Q: What does TASK give for an O vacancy with added 2 H near the interface of SiO2 on the polar faces of Al0.25Ga0.75N (1.0 Å into the amorphous SiO2 from interface 1, the metal face, (0001), of Al0.25Ga0.75N against SiO2) (remark: one site in one model; the passivant doesn't stay bonded at the defect; includes a wider rearrangement of the stack; the same calculation in HSE06 missed its lab check)?
A: The (+4/+2) charge transition level above the VBM of Al$_{0.25}$Ga$_{0.75}$N is 0.48 eV.